With PBEsol ΔSCF on r2SCAN+rVV10 geometries, we obtain for a C atom (in a molecule with no bond to the surface; bonded to 2 C and S) of intact adsorbed PhSH on H/Ru(0001) (1 ML, fcc hollow) (coverage 0.99 per nm²) (remark: its lab check passed, but had no case like this; a charge-transfer final state, so the main line may lie higher) a C 1s BE (vs. EF, one-point calibration to experiment) of 285.13 eV.

Calculations on a Cl atom (bonded to 2 In of the surface) of reacted HCl (split into Cl (on In) and H (on O)) on bare bixbyite In2O3(111) (coverage 0.56 per nm²) with r2SCAN+rVV10 (remark: other products may be lower) yield a shortest adsorbate–surface Cl–In distance of 2.65 angstrom, a max. Cl-In bond length (adsorbate-substrate) of 2.80 angstrom and a perpendicular height above the outermost heavy atom of the adsorbate-free substrate of 0.8 angstrom.

Calculations on substitutional P on the Te site in cubic zinc telluride (charge -1, Td symmetry, local vibrational mode: the highest of 2, 3-fold degenerate) with r2SCAN yield a kinetic energy distribution (KED) fraction for the P atom in the defect of 0.80, a mode KE fraction on one Zn at 2.33 Å from defect P (max. of 4 values) of 0.05, a fraction of the mode's kinetic energy on a Zn atom 2.33 Å from the defect's P atom (2nd largest fraction among 4 such atoms) of 0.05, a squared amplitude of the normalised mass-weighted eigenvector on a Zn atom 2.33 Å from the defect P, 3rd largest of 4 such values of 0.05 and a 4th largest fractional contribution to the mode kinetic energy among the 4 Zn neighbours 2.33 Å away from the P of the defect of 0.05.

Calculations on substitutional Tc on the Zr site in monoclinic zirconia (P21/c, no. 14) (charge -1, spin 1, about C1 symmetry, nucleus: Zr with 7 O at 2.05 to 2.27 Å, 3.18 Å from the atom with the most spin) with r2SCAN on HSE06 geometries (remark: hardly checked against measurements for such a metal; the isotropic part is numerically unsure by about 3 MHz; the isotropic part lacks core polarization; in a test radical the isotropic part was over 25% off the all-electron value) yield a ⁹¹Zr isotropic hyperfine coupling constant of -6.51 MHz.

With LAK with a full core hole on r2SCAN geometries, we obtain for an O atom (neighbours Ga at 1.81 Å (which has 4 O), Ga at 2.03 Å (6 O), Ga at 2.05 Å (5 O), Ga at 2.19 Å (5 O); 2.34 Å from the defect) at an O vacancy (charge +2; the missing O was bonded to 3 Ga; nearest metals Ga at 2.1 Å, Ga at 2.5 Å, Ga at 2.8 Å, Ga at 3.1 Å and Ga at 3.2 Å) in amorphous InGaO_x (In/Ga = 1/5) (remark: such values missed their lab check; a learned potential made the glass) a shift in the O K-edge absorption threshold with respect to the same atom without the defect of -0.67 eV and a defect-induced shift of the same atom's O K-edge absorption centroid of -0.38 eV.

Calculations on NF3/Si(100)-(2×1)-F (one F bonded to each dimer atom) (coverage 0.85 per nm², reacted: split into N (on Si) and 3 × F (on Si), 3 F-N bonds opened) with rev-vdW-DF2//r2SCAN+rVV10 (remark: not checked against measurements; other products may be lower) yield a reactive adsorption energy relative to the gas-phase molecule (negative = exothermic) of -11.76 eV.

Calculations on substitutional C on the O site complexed with substitutional Zr on the Al site in α-alumina (in its lowest form at each charge) with DD-r2SCAN (remark: not checked against measurements) yield a charge-state +1 relaxation volume, Fermi level pinned to the valence band edge of 15.1 Å³, a relaxation volume in charge state +1 with the Fermi level at the conduction band minimum of 23.2 Å³, a gradient of formation energy against tensile biaxial strain, (001) plane, charge +1, p-type limit (EF at VBM) of -412 meV/%, a minimum ∂E_form/∂ε over orientations, uniaxial tension along [100] with lateral relaxation, charge state +1, Fermi level at Ev of -173 meV/% and a maximum strain derivative of the defect formation energy over orientations, uniaxial tension along [100], charge state +1, Fermi level at the VBM of -129 meV/%.

With r2SCAN, we obtain for the oxygen vacancy with an added hydrogen atom near the interface of HfO2 deposited on GaN(0001) (0.8 Å into the amorphous HfO2 from interface 1, the Ga face, (0001), of GaN against HfO2) (remark: one site in one model; includes a wider rearrangement of the stack; not checked against measurements) a H binding energy (positive if bound) relative to interstitial H 4.6 Å into amorphous HfO2, Fermi level at the CBM of GaN of 0.64 eV.

Calculations on a Zn atom (bonded to 4 O; 3.98 Å from the defect) at an O vacancy (charge 0; the missing O was bonded to 4 In; nearest metals In at 2.0 Å, In at 2.1 Å, In at 2.2 Å, In at 2.6 Å and Ga at 3.5 Å) in amorphous 3:1:2 indium-gallium-zinc oxide with r2SCAN (remark: such values missed their lab check; a learned potential made the glass; includes a lasting rearrangement of the glass) yield a ⁶⁷Zn NMR quadrupolar coupling parameter C_Q of -17.3 MHz and an asymmetry parameter η of the electric field gradient tensor of 0.58.

With HSE06, we obtain for substitutional Mo in C (carbon) (Fd-3m, no. 227) (in its lowest form at each charge) a lowest eigenvalue of the elastic dipole tensor in charge state -1, with the Fermi level at the VBM (positive for lattice expansion) of 39.5 eV, a middle principal elastic dipole moment at charge -1, Fermi level at VBM (sign convention: positive expands the crystal) of 39.5 eV and a largest principal elastic dipole component, q = -1, Fermi level referenced to and set at the VBM (positive sign for lattice dilation) of 46.5 eV.

With ωB97M-V//ωB97X-D3(BJ), we obtain for an intermediate of the gas-phase ligand exchange Ir(acac)(cod) + AlI3 → Ir(cod)I + Al(acac)I2 (singlet, with both the old and the new bonds; acac: acetylacetonate, cod: 1,5-cyclooctadiene) (remark: not checked against measurements) an enthalpy relative to the separated reactants at 298 K of -142.1 kJ mol⁻¹.

With r2SCAN on HSE06 geometries, we obtain for substitutional In on the Hf site in ferroelectric orthorhombic hafnium oxide (charge -2, spin 1/2, about C1 symmetry, nucleus: In with 5 O at 2.15 to 2.41 Å, part of the defect and with the most spin) (remark: this charge is never the stable one; the electron may be partly the host's own) an e²Qq/h of ¹¹⁵In of -108 MHz and a N↑ − N↓ in the atom's Voronoi cell of 0.401 electrons.

With HSE06, we obtain for substitutional Si on the B site complexed with the B vacancy in c-boron nitride (in its lowest form at each charge) (remark: not checked against measurements) a lowest eigenvalue of the elastic dipole tensor in charge state -2, with the Fermi level at the VBM (positive for lattice expansion) of 17.1 eV, a middle principal elastic dipole moment at charge -2, Fermi level at VBM (sign convention: positive expands the crystal) of 24.3 eV and a largest principal elastic dipole component, q = -2, Fermi level referenced to and set at the VBM (positive sign for lattice dilation) of 27.4 eV.

With optB88-vdW//rev-vdW-DF2, we obtain for the reaction ZrBr* → Zr* + Br* on Si-terminated ZrSi2(021) (axes c < a < b) (remark: this method puts whole depositions too far uphill) a reaction energy for separately adsorbed reactants and products of 0.66 eV.

With rev-vdW-DF2, we obtain for HCHO(ads) → CH2(ads) + O(ads) on Al-terminated D023-ZrAl3(110) (remark: this method missed its lab check) a barrier height from the adsorbed reactant to the transition state of 0.54 eV and an Ea,app (from the gas-phase reactant) of -1.30 eV.

With HSE06 on r2SCAN geometries, we obtain for an O atom (bonded to 1 In, 1 Ga and 1 Zn; 3.32 Å from the defect) at an O vacancy holding one H (charge -1; as H on metal; the missing O was bonded to 1 In and 2 Ga; nearest metals In at 1.8 Å, Ga at 1.8 Å, Ga at 2.4 Å, Ga at 3.2 Å and Ga at 3.3 Å) in amorphous 1:4:1 indium-gallium-zinc oxide (remark: such values missed their lab check; a learned potential made the glass; metals trap two of the electrons, and in HSE06 such forms are almost never as stable as charge +1) a ¹⁷O quadrupole coupling constant (C_Q) of 5.30 MHz.

With TASK on r2SCAN geometries, we obtain for MgZnO2 in space group Pmc2₁ doped to 1.3×10²¹ cm⁻³ with Sb on the Zn sublattice (6.25% of sites) (ordered alloy, periodic array of neutral dopants, at the undoped r2SCAN lattice, site symmetry m, no spin-orbit coupling) (remark: not checked against measurements; another form is close in energy, and other methods may prefer it; dopant states pin the Fermi level, so the carrier count is an estimate) an E(lowest split CBM level, doped) − E_CBM(undoped) of -2.871 eV, a spectral weight of the lowest CBM-derived level of 14 %, a ΔEC on doping, 2nd-lowest sublevel of the split edge of 0.227 eV and a spectral weight of the first excited sublevel of the split conduction band minimum (CBM) of 81 %.

Calculations on a surface Co atom (bonded to 9 Co, and to I of the adsorbate; level with the adsorbate-free surface's top heavy atom; one of 3 alike) beside reacted HI (split into I (on Co) and H (on Co)) on pristine Co(0001) (coverage 1.19 per nm²) with PBEsol ΔSCF on r2SCAN+rVV10 geometries (remark: its lab check passed, but had no case like this; its calibration, in a metal, may not carry over; other products may be lower; about the mean of a spin-split line) yield a Co 2p3/2 BE (vs. EF, one-point calibration to experiment) of 778.15 eV.

Calculations on the etch step (*O)3Si(CF3) + HCl(g) → (*O)3SiCl + CHF3(g) (HCl replacing CF3) on (101)-oriented α-cristobalite SiO2 with 4.9 single surface silanol groups per square nanometer (1.63 nm² cell) with HSE06-D3(BJ)//r2SCAN+rVV10 with a ωB97M-V cluster correction (remark: r2SCAN+rVV10 missed its lab check on barriers) yield an activation energy from the adsorbed state of 2.94 eV.

With ωB97M-V//r2SCAN+rVV10, we obtain for the reaction H2O → OH* + H* (dissociative adsorption) on uncovered InAs(110) surface (1.57 nm² cell) (remark: r2SCAN+rVV10 missed its lab check on barriers) an activation energy from the adsorbed state of 1.74 eV, a transition-state energy relative to the separated reactants of 0.90 eV and an energy barrier of the reverse step of 0.66 eV.

Calculations on substitutional Rh on the Sn site in tetragonal rutile tin dioxide (charge +1, spin 1, about D2h symmetry, nucleus: O with 1 Rh at 1.95 Å and 2 Sn at 2.14 Å, 1.95 Å from the atom with the most spin, mean of 2 alike) with PBEsol on HSE06 geometries (remark: the sign means little, as η is near 1) yield a ¹⁷O nuclear quadrupole coupling e²Qq/h of 5.62 MHz.

Calculations on the surface reaction HCHO_ads → CH2_ads + O_ads on Mo(110) with 2.9 × 10¹⁴ cm⁻² of preadsorbed (CH3)3CN (1.75 nm² cell) with harmonic transition-state theory on optB88-vdW//rev-vdW-DF2 (remark: the same calculation in rev-vdW-DF2 missed its lab check on clean surfaces' barriers; any barrier to entering the layer is left out) yield a log10 of the reactive sticking probability at 300 °C, assuming no blocking by the layer of 0.0.

With r2SCAN with HSE06 band edges, we obtain for substitutional C on the O site in beta-gallium oxide (on the 4i site with 3 Ga neighbours at a mean 1.87 Å) a maximum stable charge state of 6 e.

With a mean-field microkinetic model on RPBE//rev-vdW-DF2 (worse than guessing on published processes), we obtain for atomic layer deposition (thermal) of nickel on Ni(111) from Ni(tmeda)Cl2 and then H2O2 (doses: 10 Pa for 2 s then 100 Pa for 10 s, with 5 s purges, tmeda: tetramethylethylenediamine) (remark: this model missed its lab check; the model has no sink for the precursor's carbon, so any that stays limits growth; the precursor may be bound too weakly, as this method favours another spin; no growth of Ni; that may be false, as this functional puts deposition too far uphill) a net Ni atom uptake per ALD cycle at 100 °C of 0.00 atoms/nm², a net Ni atom uptake per ALD cycle at 200 °C of 0.00 atoms/nm², a net Ni atom uptake per ALD cycle at 300 °C of 0.00 atoms/nm² and a net Ni atom uptake per ALD cycle at 400 °C of 0.00 atoms/nm².